First-principles data

We ran HSE06 on r²SCAN geometries on an H atom (of a hydroxyl; nearest O at 0.980 and 1.90 Å; its O has Ga at 1.89 Å (which has 4 O), Zn at 2.14 Å (4 O), Zn at 2.43 Å (4 O)) at interstitial H (charge -1; as a hydroxyl; nearest metals Ga at 2.3 Å, Ga at 2.4 Å, Ga at 2.7 Å, Zn at 2.7 Å and Zn at 2.7 Å) in amorphous InGaZnO4 (remark: such values missed their lab check, which had only other elements; a learned potential made the glass; the structure isn't a minimum in HSE06; it may ionize in a larger cell; metals trap two of the electrons, and in HSE06 such forms are almost never as stable as charge +1; includes a lasting rearrangement of the glass) and found that its ²H quadrupole coupling constant C_Q is 0.253 MHz and its ηQ is 0.08. We ran PBE0-D3(BJ) on gaseous [GaMe2Et]2 and found that its d_min(Ga-C), central atom to ligand is 1.964 Å, its longest Ga-C bond length, centre to ligand is 2.246 Å, its IAO partial charge of the central Ga atom is 0.81 e, its atoms-in-molecules (AIM) charge of the central Ga atom is 1.31 e and its interatomic distance between the two central atoms is 2.562 Å. We ran r²SCAN ΔSCF on the nearest metal to an H on metal at interstitial H (charge -1) in non-crystalline In–Ga–Zn oxide with [In]:[Ga]:[Zn] = 4:1:1 (remark: not checked against measurements; a learned potential made the glass; some sites aren't minima in HSE06; some sites include a lasting rearrangement of the glass; most sites probably have a lower form) and found that its 1σ scatter in ΔEB(In 3d) over 11 sites where the atom is In is 0.18 eV. We ran r²SCAN+rVV10 on a free-standing HfO₂ slab (parent phase: monoclinic P21/c, orientation: (-111), cation layers: 5) (with 1 adsorbed HF per face in a 44 Å² surface unit cell) (remark: not checked against measurements; sensitive to the arrangement of H) and found that its deviation of the cation interplanar spacing d_1,2 from its bulk value (planes indexed from the higher-vacuum-level surface) is 0.2 %, its deviation of the cation interplanar spacing d_2,3 from its bulk value (planes indexed from the higher-vacuum-level surface) is 0.4 %, its deviation of the cation interplanar spacing d_3,4 from its bulk value (planes indexed from the higher-vacuum-level surface) is 0.2 % and its deviation of the cation interplanar spacing d_4,5 from its bulk value (planes indexed from the higher-vacuum-level surface) is -0.5 %.